Relaxed structures from a DFT study of a Si vacancy near the interface of SiO2 on 4H-SiC(1-100)

They can include metastable forms and reference structures, such as a clean host or a free molecule. Learned potentials proposed many of the starting structures, and made any amorphous part.

A periodic cell (C80H4O69Si111, charge +2), relaxed in r2SCAN:
264
Lattice="12.3112 0 0 0 10.0772 0 -0.1149 0.7693 25.09" pbc="T T T"
Si 7.631 5.184 0.18
Si 4.54 5.295 0.169
C 7.768 7.088 0.201
C 1.505 7.199 0.233
C 4.616 7.208 0.158
H 3.052 10.043 0.167
Si 10.762 5.162 0.338
Si 1.494 5.31 0.304
C 10.753 7.054 0.364
Si 6.173 7.792 1.047
Si -0.002 2.672 1.147
Si 6.107 2.712 1.131
Si 3.041 2.803 1.117
C 6.087 4.596 1.059
C 9.164 4.561 1.125
Si 3.068 7.78 1.121
Si 9.196 2.718 1.215
C 0.002 4.556 1.171
C 3.046 4.695 1.188
Si 9.222 7.78 1.181
Si 12.296 7.78 1.163
C 3.056 9.649 1.194
C 6.178 9.674 1.154
C 9.203 9.675 1.169
C 12.247 9.659 1.183
Si 1.511 0.216 2.023
Si 4.606 0.223 2.01
C 1.539 2.108 2.03
C 4.564 2.12 2.006
Si 7.675 0.21 2.072
Si 10.735 0.209 2.072
C 7.647 2.106 2.067
C 10.755 2.102 2.066
Si 6.121 5.236 2.872
Si 9.191 5.232 2.901
Si 12.296 5.221 2.935
Si 3.057 5.27 2.945
C -0.012 7.123 2.934
C 6.161 7.136 2.864
C 9.216 7.129 2.941
C 3.065 7.158 2.927
Si 1.526 2.729 3.806
Si 4.582 2.729 3.789
Si 7.661 2.729 3.819
Si 10.752 2.728 3.819
C 1.519 4.619 3.847
C 4.597 4.619 3.812
C 7.659 4.617 3.807
C 10.738 4.613 3.81
Si 1.521 7.77 3.81
Si 4.615 7.772 3.782
Si 7.68 7.758 3.801
Si 10.758 7.758 3.797
C 7.679 9.644 3.84
C 10.747 9.646 3.842
C 1.512 9.656 3.814
C 4.607 9.659 3.803
Si -0.018 0.217 4.689
Si 3.06 0.204 4.684
Si 6.134 0.206 4.695
Si 9.211 0.213 4.702
C -0.022 2.11 4.71
C 3.054 2.099 4.698
C 6.124 2.099 4.691
C 9.213 2.108 4.719
Si 1.512 5.239 5.616
Si 4.599 5.242 5.582
Si 7.673 5.239 5.586
Si 10.746 5.242 5.575
C 1.513 7.136 5.625
C 4.61 7.14 5.588
C 7.691 7.133 5.611
C 10.756 7.137 5.583
Si 9.241 7.788 6.437
Si 12.271 7.787 6.438
Si -0.025 2.727 6.479
Si 3.054 2.721 6.461
Si 6.131 2.719 6.451
Si 9.215 2.726 6.489
C 3.058 4.611 6.5
C 6.134 4.606 6.471
C 9.227 4.626 6.5
C 12.262 4.627 6.514
Si 3.067 7.76 6.483
Si 6.149 7.762 6.478
C 3.055 9.646 6.475
C 6.142 9.647 6.479
C -0.02 9.656 6.476
C 9.219 9.656 6.484
C 4.596 2.091 7.326
Si 4.598 10.274 7.345
Si 10.758 10.275 7.335
C 1.502 2.095 7.354
C 7.675 2.093 7.353
C 10.758 2.095 7.415
Si 1.521 10.282 7.355
Si 7.674 10.281 7.357
Si 6.142 5.232 8.233
Si 3.052 5.231 8.279
Si 9.269 5.269 8.274
Si 12.215 5.265 8.29
C 3.033 7.128 8.28
C 6.201 7.126 8.259
C 9.447 7.236 8.339
C 12.07 7.231 8.339
C 10.762 7.91 8.713
Si 1.48 2.699 9.117
Si 4.601 2.715 9.072
Si 7.687 2.704 9.116
C 1.462 4.617 9.147
C 7.696 4.621 9.099
Si 4.636 7.739 9.146
C 10.763 9.394 9.107
C 1.513 9.64 9.143
C 4.604 9.622 9.119
C 7.685 9.639 9.139
Si 10.758 2.7 9.203
C 4.616 4.605 9.168
Si 1.466 7.778 9.153
Si 7.75 7.779 9.166
C 10.731 4.628 9.265
C 3.052 2.06 9.908
C 9.224 2.023 10.024
C 6.123 2.079 9.955
Si -0.021 10.199 10.049
Si 3.07 10.236 10.001
Si 9.232 10.189 10.023
Si 6.134 10.27 9.991
C -0.027 2.05 10.103
Si 1.482 5.22 10.921
Si 7.649 5.217 10.853
C 1.473 7.113 10.926
C 4.676 7.106 10.932
C 7.736 7.113 10.947
Si 4.651 5.209 10.984
Si 10.716 5.21 11.085
Si 3.039 2.691 11.612
Si 6.07 2.664 11.713
C 3.029 4.584 11.746
Si 9.225 2.645 11.799
C 9.113 4.552 11.814
Si 3.114 7.696 11.779
Si 6.184 7.797 11.844
C 3.074 9.56 11.782
C 9.26 9.627 11.832
C 6.147 9.664 11.755
Si -0.02 2.713 11.93
C 6.214 4.537 11.867
Si -0.009 7.741 11.876
C -0.049 9.585 11.862
C -0.039 4.635 11.951
Si 9.171 7.76 11.983
C 1.611 2.028 12.646
C 4.517 2.078 12.588
C 7.612 2.092 12.626
C 10.738 2.058 12.731
Si 1.573 10.19 12.692
Si 4.595 10.266 12.656
Si 7.651 10.295 12.674
Si 10.764 10.266 12.817
O 8.698 4.892 13.168
O 3.258 6.921 13.224
O 12.196 7.067 13.342
Si 2.989 5.324 13.462
O 6.379 7.484 13.466
Si 7.143 4.413 13.552
O 8.955 7.519 13.59
Si 0.073 5.461 13.664
H 10.671 2.448 13.758
O 2.118 2.494 13.941
O 7.314 2.793 13.882
Si 3.766 2.755 14.136
H 4.625 9.798 14.055
O 1.564 5.235 14.209
O 1.696 9.652 14.203
O 7.617 9.701 14.187
O 4.007 4.385 14.312
Si 7.619 8.076 14.397
O 10.825 9.788 14.368
O 11.358 5.039 14.815
O 6.651 5.093 14.886
O 4.202 2.057 15.49
O 2.771 7.703 15.745
Si 1.742 8.962 15.678
Si 11.169 9.381 15.921
O 7.592 7.812 15.977
O 0.214 8.485 15.962
Si 11.305 4.649 16.399
Si 6.096 5.143 16.414
O 5.054 6.385 16.435
O 10.991 3.064 16.469
O 9.915 8.648 16.584
O 2.267 10.084 16.727
O 11.498 0.589 16.812
Si 3.971 7.499 16.842
Si 4.183 2.817 16.932
O 5.476 3.758 16.965
O 2.938 3.84 17.072
O 0.431 4.907 17.133
O 10.093 5.441 17.087
O 4.602 9.005 17.081
O 7.399 5.271 17.303
Si 8.482 8.345 17.281
Si 11.685 2.01 17.49
O 0.928 2.401 17.7
Si 3.567 10.125 17.721
Si 1.521 3.906 17.837
O 4.151 1.548 17.936
Si 8.786 5.524 18.047
O 7.761 9.641 17.976
O 3.252 7.072 18.229
O 8.67 7.135 18.372
O 11.033 2.136 18.95
O 8.897 4.356 19.176
O 3.152 9.566 19.18
O 1.8 4.319 19.368
Si 8.022 10.206 19.517
Si 3.329 7.993 19.569
O 9.598 9.784 19.605
O 7.895 1.783 19.8
O 4.819 7.783 20.145
Si 8.566 3.239 20.344
O 11.693 8.145 20.345
O 2.088 7.579 20.488
O 7.021 9.313 20.484
Si 11.287 2.151 20.554
Si 10.677 9.367 20.736
Si 1.207 4.331 20.874
O 0.212 3.067 21.032
O 9.912 2.78 21.126
O 0.383 5.723 21.067
Si 0.606 7.33 21.075
Si 6.114 8.064 21.067
O 11.545 10.705 21.051
O 6.936 6.67 21.233
O 7.787 4.172 21.457
O 2.45 4.151 21.937
O 9.668 8.985 21.934
Si 7.8 5.647 22.163
O 9.238 6.43 22.363
O 5.501 8.334 22.536
O 0.613 7.899 22.579
Si 9.372 7.903 23.06
O 2.944 8.968 23.107
Si 2.756 4.517 23.479
Si 1.412 8.802 23.63
Si 4.481 8.938 23.604
O 7.303 5.48 23.716
O 0.782 10.318 23.679
O 4.969 10.505 23.734
O 7.652 0.919 23.849
O 4.105 5.43 23.756
O 10.504 0.89 23.88
O 1.471 5.43 23.903
O 7.999 8.265 23.904
H 10.708 5.503 24.023
O 10.65 8.146 24.04
Si 6.176 1.135 24.54
Si 11.995 1.057 24.546
Si 9.078 1.227 24.581
O 2.87 3.275 24.567
O 5.965 2.744 24.747
O -0.08 2.676 24.762
O 9.088 2.848 24.807

A periodic cell (C80H4O69Si111, charge +2), relaxed in r2SCAN:
264
Lattice="12.3112 0 0 0 10.0772 0 -0.1149 0.7693 25.09" pbc="T T T"
Si 7.644 5.164 0.183
Si 4.552 5.273 0.164
C 7.784 7.068 0.217
C 1.511 7.178 0.242
C 4.632 7.187 0.159
H 3.053 10.024 0.175
Si 10.77 5.14 0.345
Si 1.502 5.288 0.306
C 10.762 7.031 0.377
Si 6.118 2.692 1.135
Si 3.049 2.78 1.11
C 9.175 4.54 1.136
C 6.098 4.575 1.059
Si 3.081 7.758 1.117
Si 6.189 7.771 1.055
Si 0.003 2.648 1.157
Si 9.204 2.696 1.228
C 0.009 4.533 1.178
C 3.057 4.671 1.182
Si 9.238 7.757 1.205
Si 12.303 7.757 1.177
C 3.063 9.626 1.2
C 12.253 9.635 1.197
C 6.189 9.654 1.163
C 9.213 9.651 1.186
Si 1.517 0.191 2.031
Si 4.615 0.202 2.013
C 1.548 2.082 2.031
C 4.572 2.099 2.003
Si 7.684 0.189 2.087
Si 10.742 0.184 2.091
C 7.654 2.086 2.077
C 10.763 2.078 2.082
Si -0.007 5.194 2.942
Si 3.073 5.243 2.935
Si 6.136 5.216 2.872
Si 9.202 5.208 2.915
C 3.083 7.133 2.918
C 6.184 7.116 2.871
C -0.003 7.097 2.954
C 9.239 7.105 2.974
Si 1.537 2.696 3.805
Si 4.591 2.707 3.787
Si 7.668 2.709 3.829
Si 10.758 2.7 3.834
C 1.534 4.585 3.835
C 4.609 4.597 3.805
C 7.668 4.598 3.816
C 10.75 4.589 3.827
Si 1.543 7.744 3.798
Si 7.699 7.738 3.83
Si 10.777 7.734 3.841
Si 4.634 7.751 3.774
C 1.517 9.628 3.827
C 4.615 9.638 3.804
C 7.688 9.625 3.855
C 10.751 9.617 3.866
Si -0.017 0.17 4.712
Si 3.07 0.181 4.687
Si 6.14 0.189 4.702
Si 9.215 0.19 4.73
C -0.012 2.069 4.718
C 3.064 2.073 4.697
C 6.129 2.081 4.695
C 9.217 2.089 4.734
Si 1.544 5.203 5.591
Si 4.616 5.221 5.572
Si 7.681 5.228 5.594
Si 10.75 5.215 5.595
C 1.561 7.098 5.598
C 4.636 7.12 5.571
C 7.72 7.12 5.643
C 10.785 7.106 5.671
Si 0.045 7.73 6.444
Si -0.021 2.671 6.484
Si 3.063 2.694 6.458
Si 6.133 2.706 6.454
Si 9.218 2.704 6.506
C -0.019 4.589 6.483
C 3.075 4.584 6.489
C 6.139 4.593 6.472
C 9.227 4.619 6.516
Si 3.105 7.74 6.46
Si 6.161 7.751 6.474
Si 9.253 7.779 6.542
C -0.022 9.595 6.529
C 3.059 9.623 6.476
C 6.14 9.634 6.485
C 9.209 9.641 6.507
C 4.599 2.076 7.331
C 10.762 2.043 7.415
C 1.511 2.064 7.351
C 7.67 2.088 7.364
Si 10.731 10.198 7.41
Si 1.522 10.254 7.362
Si 4.597 10.261 7.351
Si 7.664 10.276 7.373
Si -0.002 5.16 8.246
Si 6.136 5.222 8.233
C 3.089 7.099 8.246
C 6.173 7.118 8.25
Si 3.084 5.204 8.265
Si 9.24 5.269 8.298
C 9.374 7.238 8.427
Si 1.481 2.665 9.115
Si 4.592 2.704 9.08
Si 7.662 2.72 9.123
C 1.505 4.582 9.139
C 7.677 4.62 9.107
Si 1.555 7.72 9.101
C 1.461 9.594 9.13
C 4.582 9.618 9.123
Si 10.762 2.701 9.173
C 4.618 4.595 9.172
C 10.761 4.633 9.18
Si 4.635 7.739 9.152
Si 7.647 7.786 9.203
C 10.686 9.398 9.201
C 7.656 9.653 9.157
C 10.328 7.919 9.393
C 3.04 2.042 9.911
C 6.106 2.087 9.971
C 9.209 2.086 10.019
Si 3.042 10.219 10.009
Si 6.101 10.284 10.012
C -0.037 2.053 10.086
Si 12.248 10.206 10.094
Si 9.162 10.279 10.079
C 10.639 7.269 10.738
Si 1.458 5.23 10.907
Si 7.615 5.247 10.857
C 1.454 7.122 10.868
C 4.638 7.123 10.93
Si 4.628 5.226 10.989
Si 10.685 5.301 10.951
C 7.639 7.149 10.955
Si 3.012 2.708 11.614
Si 6.043 2.693 11.731
C 3.003 4.601 11.736
Si 12.208 7.801 11.712
Si 9.199 2.705 11.804
C 9.106 4.592 11.758
Si 3.073 7.718 11.751
C 3.04 9.58 11.783
C 6.109 9.693 11.777
Si -0.049 2.754 11.909
C 6.186 4.565 11.868
C 12.218 4.665 11.873
Si 6.131 7.819 11.863
Si 9.101 7.861 11.883
C -0.047 9.636 11.886
C 9.189 9.718 11.852
C 1.578 2.067 12.64
C 4.483 2.109 12.599
C 7.587 2.137 12.639
C 10.715 2.101 12.722
Si 1.542 10.232 12.702
Si 4.556 10.294 12.667
Si 7.613 10.35 12.704
Si 10.738 10.307 12.818
O 8.694 4.959 13.134
O 3.214 6.956 13.199
O 12.017 7.079 13.166
Si 2.931 5.363 13.445
Si 7.148 4.469 13.541
O 6.36 7.506 13.477
O 8.953 7.568 13.497
Si -0.015 5.514 13.574
H 10.663 2.499 13.746
O 2.073 2.566 13.931
O 7.304 2.855 13.89
Si 3.72 2.806 14.138
O 1.48 5.328 14.138
H 4.583 9.823 14.065
O 1.716 9.722 14.219
O 7.593 9.723 14.204
O 3.942 4.438 14.322
Si 7.636 8.092 14.365
O 10.802 9.83 14.369
O 11.323 5.074 14.772
O 6.639 5.148 14.87
O 4.158 2.092 15.484
O 2.793 7.74 15.729
Si 1.754 8.993 15.673
O 7.647 7.804 15.943
O 0.224 8.498 15.92
Si 11.182 9.402 15.905
O 11.012 3.08 16.434
Si 11.31 4.67 16.353
Si 6.1 5.17 16.402
O 5.068 6.419 16.454
O 9.946 8.663 16.596
O 11.534 0.605 16.797
Si 3.98 7.534 16.838
O 2.261 10.091 16.757
Si 4.178 2.848 16.926
O 5.479 3.778 16.934
O 2.948 3.886 17.081
O 0.436 4.934 17.088
O 10.101 5.442 17.071
O 4.611 9.038 17.087
O 7.409 5.272 17.287
Si 8.505 8.345 17.263
Si 11.701 2.032 17.466
O 0.938 2.436 17.689
Si 3.573 10.152 17.732
Si 1.519 3.946 17.819
O 4.151 1.579 17.932
Si 8.795 5.525 18.029
O 7.773 9.636 17.963
O 3.243 7.111 18.218
O 8.682 7.136 18.358
O 11.04 2.141 18.926
O 8.899 4.357 19.161
O 3.18 9.593 19.201
O 1.785 4.361 19.354
Si 8.022 10.203 19.503
Si 3.331 8.012 19.569
O 9.595 9.782 19.614
O 7.896 1.783 19.787
O 4.816 7.771 20.153
Si 8.569 3.24 20.327
O 11.692 8.149 20.351
Si 11.292 2.155 20.53
O 2.085 7.597 20.483
O 7.018 9.31 20.471
Si 10.677 9.372 20.74
Si 1.205 4.34 20.863
O 0.216 3.071 21.01
O 11.548 10.712 21.041
O 9.918 2.781 21.105
O 0.383 5.73 21.077
Si 0.608 7.336 21.075
Si 6.119 8.06 21.061
O 6.947 6.67 21.234
O 7.797 4.172 21.449
O 2.449 4.147 21.927
O 9.682 8.988 21.952
Si 7.812 5.644 22.158
O 9.249 6.429 22.365
O 5.515 8.332 22.535
O 0.619 7.894 22.583
Si 9.387 7.898 23.07
O 2.953 8.95 23.12
Si 2.759 4.502 23.471
Si 1.42 8.786 23.638
Si 4.494 8.922 23.607
O 7.32 5.471 23.716
O 0.794 10.304 23.695
O 4.975 10.49 23.747
O 4.11 5.412 23.752
O 7.663 0.897 23.861
O 10.511 0.865 23.893
O 1.474 5.413 23.904
O 8.02 8.255 23.926
H 10.711 5.483 24.029
O 10.665 8.13 24.055
Si 6.187 1.115 24.548
Si 12.001 1.035 24.558
Si 9.087 1.203 24.595
O 2.874 3.257 24.56
O -0.079 2.654 24.773
O 5.979 2.725 24.751
O 9.099 2.824 24.822

A periodic cell (C80H4O69Si111), relaxed in r2SCAN:
264
Lattice="12.3112 0 0 0 10.0772 0 -0.1149 0.7693 25.09" pbc="T T T"
C 4.614 7.189 0.143
Si 7.631 5.165 0.18
Si 4.539 5.275 0.165
C 7.769 7.07 0.193
C 1.5 7.18 0.228
H 3.048 10.03 0.169
Si 10.758 5.14 0.339
Si 1.49 5.29 0.304
C 10.751 7.033 0.36
C 6.084 4.574 1.047
Si 6.17 7.77 1.043
Si 6.105 2.69 1.133
Si 3.037 2.78 1.115
C 9.161 4.538 1.119
Si 3.068 7.76 1.118
Si 12.304 2.648 1.151
Si 9.193 2.694 1.218
C -0.001 4.533 1.164
C 3.045 4.674 1.176
Si 9.222 7.756 1.184
Si 12.291 7.757 1.17
C 3.053 9.629 1.192
C 12.243 9.636 1.184
C 6.175 9.653 1.154
C 9.2 9.651 1.17
Si 1.508 0.193 2.033
Si 4.602 0.201 2.019
C 1.537 2.085 2.024
C 4.56 2.1 2.002
Si 7.673 0.188 2.083
Si 10.732 0.183 2.086
C 7.642 2.083 2.063
C 10.751 2.078 2.064
C 6.154 7.114 2.841
Si 3.054 5.247 2.94
Si 6.118 5.214 2.869
Si 9.188 5.208 2.905
Si 12.292 5.197 2.938
C 3.067 7.135 2.905
C 9.214 7.104 2.932
C 12.295 7.098 2.927
Si 1.521 2.703 3.81
Si 4.579 2.707 3.796
Si 7.659 2.702 3.824
Si 10.749 2.699 3.827
C 1.519 4.591 3.833
C 4.593 4.598 3.803
C 7.652 4.589 3.795
C 10.735 4.585 3.804
Si 1.525 7.745 3.801
Si 4.612 7.749 3.777
Si 7.67 7.733 3.792
Si 10.755 7.726 3.816
C 1.508 9.632 3.813
C 4.604 9.638 3.803
C 7.676 9.62 3.84
C 10.743 9.615 3.844
Si 3.054 0.181 4.697
Si 6.133 0.183 4.708
Si 9.211 0.177 4.726
Si 12.286 0.18 4.713
C 3.051 2.078 4.698
C 6.12 2.077 4.691
C 9.208 2.072 4.712
C 12.288 2.074 4.704
Si 1.508 5.221 5.609
Si 4.595 5.224 5.583
Si 7.667 5.219 5.581
Si 10.742 5.213 5.586
C 1.528 7.116 5.575
C 4.607 7.121 5.57
C 7.668 7.113 5.565
C 10.752 7.105 5.583
Si -0.03 2.695 6.48
Si 3.047 2.703 6.472
Si 6.13 2.7 6.462
Si 9.213 2.692 6.489
C 3.055 4.594 6.494
C 6.128 4.589 6.465
C 9.214 4.577 6.473
C 12.267 4.578 6.485
Si -0.029 7.741 6.471
Si 3.06 7.739 6.476
Si 6.147 7.741 6.473
Si 9.224 7.745 6.467
C -0.026 9.627 6.492
C 3.05 9.628 6.48
C 6.139 9.629 6.485
C 9.218 9.628 6.501
C 4.592 2.075 7.331
C 1.5 2.076 7.362
C 7.669 2.074 7.361
C 10.755 2.084 7.408
Si 10.755 10.236 7.396
Si 1.508 10.259 7.379
Si 4.593 10.257 7.358
Si 7.679 10.258 7.381
Si 6.131 5.221 8.237
C 0.121 7.055 8.156
C 6.157 7.113 8.248
C 9.066 7.059 8.158
Si 3.051 5.223 8.283
Si 9.216 5.223 8.253
Si 12.26 5.227 8.267
C 3.07 7.118 8.267
Si 1.492 2.697 9.134
Si 4.596 2.706 9.086
Si 7.665 2.703 9.133
C 7.66 4.588 9.108
C 4.599 9.618 9.129
Si 10.755 2.713 9.205
C 1.489 4.585 9.156
C 4.611 4.595 9.169
C 10.731 4.625 9.222
Si 4.626 7.737 9.157
Si 1.49 7.756 9.167
Si 7.71 7.763 9.193
C 1.503 9.636 9.165
C 7.683 9.638 9.163
C 10.758 9.818 9.218
C 3.056 2.047 9.922
C 6.111 2.071 9.969
C 9.196 2.087 10.044
Si 3.063 10.228 10.021
Si 6.127 10.267 10.009
C -0.006 2.115 10.128
Si -0.003 10.265 10.126
Si 9.2 10.252 10.102
Si 1.477 5.242 10.923
Si 7.647 5.239 10.855
C 1.507 7.134 10.933
C 4.658 7.118 10.938
Si 4.645 5.223 10.985
Si 10.712 5.29 11.037
C 7.68 7.137 10.969
C 10.691 7.117 11.264
Si 3.037 2.705 11.62
Si 6.066 2.682 11.723
C 3.032 4.592 11.748
Si 9.209 2.687 11.82
C 9.115 4.563 11.787
Si 3.098 7.698 11.784
Si -0.028 7.78 11.845
Si 6.16 7.808 11.849
C 3.069 9.572 11.807
C 6.133 9.682 11.775
C 6.204 4.556 11.864
C -0.042 4.664 11.944
C -0.015 9.644 11.911
C 9.204 9.703 11.889
Si -0.012 2.769 11.952
Si 9.159 7.819 11.955
C 4.516 2.092 12.596
C 1.617 2.057 12.667
C 7.596 2.126 12.654
C 10.736 2.098 12.738
Si 1.568 10.232 12.712
Si 4.586 10.28 12.664
Si 7.631 10.339 12.71
Si 10.758 10.3 12.816
O 8.696 4.946 13.155
O 3.266 6.922 13.237
O 0.06 7.137 13.367
Si 7.148 4.462 13.533
Si 2.993 5.328 13.461
O 6.321 7.514 13.486
Si 0.105 5.526 13.636
O 8.898 7.584 13.586
H 10.666 2.488 13.764
O 7.297 2.85 13.902
O 2.136 2.518 13.967
Si 3.779 2.773 14.134
H 4.615 9.828 14.069
O 1.577 5.203 14.22
O 1.715 9.729 14.243
O 7.543 9.745 14.229
O 4.025 4.401 14.324
Si 7.578 8.115 14.385
O 10.813 9.834 14.386
O 11.382 5.126 14.811
O 6.653 5.144 14.877
O 4.217 2.074 15.497
Si 1.742 9.004 15.684
O 2.772 7.743 15.753
Si 11.161 9.413 15.916
O 7.576 7.835 15.978
O 0.216 8.533 15.992
O 11.009 3.113 16.449
Si 11.326 4.702 16.372
Si 6.103 5.171 16.395
O 5.058 6.411 16.459
O 9.918 8.668 16.6
O 11.468 0.622 16.828
Si 3.973 7.531 16.836
O 2.267 10.102 16.77
Si 4.198 2.841 16.924
O 5.485 3.791 16.968
O 2.949 3.859 17.08
O 0.444 4.94 17.141
O 10.116 5.47 17.102
O 4.613 9.031 17.096
O 7.412 5.28 17.289
Si 8.474 8.361 17.261
Si 11.679 2.05 17.471
O 0.925 2.426 17.698
Si 3.581 10.155 17.731
Si 1.527 3.928 17.826
O 4.166 1.578 17.945
Si 8.792 5.546 18.032
O 7.758 9.656 17.977
O 3.245 7.107 18.226
O 8.661 7.155 18.367
O 11.027 2.181 18.938
O 8.895 4.376 19.17
O 3.188 9.599 19.205
O 1.811 4.326 19.365
Si 8.02 10.216 19.509
Si 3.34 8.019 19.565
O 9.597 9.805 19.612
O 7.891 1.796 19.792
O 4.829 7.78 20.137
Si 8.563 3.254 20.329
O 11.705 8.166 20.335
Si 11.283 2.173 20.539
O 2.099 7.607 20.488
O 7.024 9.324 20.487
Si 10.681 9.382 20.731
Si 1.212 4.341 20.865
O 11.544 0.649 21.036
O 0.205 3.087 21.026
O 0.394 5.739 21.05
O 9.906 2.794 21.118
Si 0.615 7.346 21.065
Si 6.119 8.07 21.064
O 6.942 6.677 21.229
O 7.777 4.177 21.445
O 2.449 4.148 21.931
O 9.684 8.977 21.93
Si 7.802 5.649 22.157
O 9.246 6.424 22.343
O 5.494 8.333 22.526
O 0.613 7.897 22.573
Si 9.381 7.893 23.056
O 2.939 8.962 23.104
Si 2.752 4.505 23.48
Si 1.409 8.79 23.637
Si 4.477 8.925 23.605
O 4.104 5.415 23.745
O 7.31 5.473 23.706
O 0.775 10.305 23.677
O 4.968 10.492 23.732
O 7.649 0.897 23.851
O 10.499 0.869 23.881
O 1.466 5.419 23.895
O 8.003 8.242 23.89
H 10.701 5.49 24.02
O 10.657 8.128 24.034
Si 6.174 1.115 24.548
Si 11.989 1.036 24.556
Si 9.074 1.204 24.591
O 2.866 3.258 24.558
O 5.963 2.725 24.742
O -0.087 2.655 24.759
O 9.084 2.826 24.806
